When CH3CH2O adsorbed on the Mo(110) surface precovered with 8.9 × 10^14 Cl atoms/cm² (cell cross-section 1.12 nm^2) is calculated with rev-vdW-DF2 (remark: the layer rearranges into a higher form than its reference, and a lower one may exist), the shortest adsorbate-to-substrate O–Mo bond distance is 2.12 Å, the longest C–H bond in the adsorbed species is 1.10 Å, the carbon–carbon bond length in the adsorbate is 1.51 Å and the intra-adsorbate C–O bond length is 1.47 Å. We ran rev-vdW-DF2 on CO2 adsorbed on the Si-terminated (110) face of Mo3Si after preadsorption of 3.0 CO species per nm² (cell cross-section 1.35 nm^2) and found that its shortest adsorbate-to-substrate O–Mo bond distance is 2.12 Å, its shortest adsorbate-to-substrate C–Si bond distance is 1.93 Å, its shortest adsorbate-to-substrate C–Mo bond distance is 2.48 Å and its intra-adsorbate O–C bond length is 1.30 Å.